With r2SCAN+rVV10, we obtain for amorphous As27Ge13Se52Te8 (remark: a learned potential made the glass) a density ρ of 4.410 g/cc, an E of 16.0 GPa, an average number of nearest neighbors per atom of 2.54, an average bond length of 2.441 Å and a formation energy E$_{f}$ of -0.0813 eV/atom.
Calculations on amorphous Ge44As20Te36 with r2SCAN+rVV10 (remark: a learned potential made the glass) yield a density ρ of 5.334 g/cc, an E of 31.0 GPa, an average number of nearest neighbors per atom of 3.08, an average bond length of 2.600 Å and a formation energy E$_{f}$ of 0.0841 eV/atom.
With r2SCAN+rVV10, we obtain for amorphous In8Se72Te20 (remark: a learned potential made the glass) a density ρ of 4.854 g/cc, an E of 15.9 GPa, an average number of nearest neighbors per atom of 2.38, an average bond length of 2.550 Å and a formation energy E$_{f}$ of -0.0285 eV/atom.
Calculations on amorphous Nb28Hf22Te50 oxide with r2SCAN+rVV10 (remark: a learned potential made the glass) yield a density ρ of 5.823 g/cc, an E of 69.4 GPa, an average number of nearest neighbors per cation of 4.95, an average bond length of 1.998 Å and a formation energy E$_{f}$ of -2.20 eV/atom.
Calculations on amorphous Fe$_{58}$B$_{21}$Co$_{16}$Zr$_{5}$ with r2SCAN (remark: a learned potential made the glass) yield a density ρ of 7.449 g/cc, an average number of nearest neighbors per atom of 12.1, an average bond length of 2.488 Å and a formation energy E$_{f}$ of -0.0190 eV/atom.
With r2SCAN+rVV10, we obtain for amorphous Al$_{2}$O$_{3}$-HfO$_{2}$ (molar ratio 61.3:38.7) (remark: a learned potential made the glass) a density ρ of 5.030 g/cc, an E of 157 GPa, an average number of nearest neighbors per cation of 5.01, an average bond length of 1.896 Å and a formation energy E$_{f}$ of -3.36 eV/atom.
Calculations on amorphous Te$_{57}$Sb$_{43}$ with r2SCAN+rVV10 (remark: a learned potential made the glass) yield a density ρ of 5.870 g/cc, an E of 21.1 GPa, an average number of nearest neighbors per atom of 2.61, an average bond length of 2.894 Å and a formation energy E$_{f}$ of 0.0111 eV/atom.
With r2SCAN, we obtain for amorphous W$_{62}$N$_{23}$P$_{15}$ (remark: a learned potential made the glass) a density ρ of 14.54 g/cc, an average number of nearest neighbors per atom of 9.54, an average bond length of 2.653 Å and a formation energy E$_{f}$ of 0.0295 eV/atom.